Computed values

At the r²SCAN level, an O atom (bonded to 1 Ga and 2 Zn; to 1 In, 1 Ga and 2 Zn without the defect; 2.66 Å from the defect) at an O vacancy holding one H (charge +1; as H on metal; the missing O was bonded to 1 Ga and 2 Zn; nearest metals Ga at 1.7 Å, Zn at 2.0 Å, Ga at 3.0 Å, Zn at 3.1 Å and Ga at 3.7 Å) in InGaZnO4 in a low-density amorphous state at 5.53 g/cm³ (remark: not checked against measurements; a learned potential made the glass; without the cell's charged background, about 0.2 eV higher per unit of positive charge; with the core hole its sign may differ) shows an initial-state O 1s binding-energy shift (relative to its element's mean in the defect-free film) of -0.23 eV and an initial-state O 1s binding-energy shift (relative to the same atom without the defect) of -0.21 eV.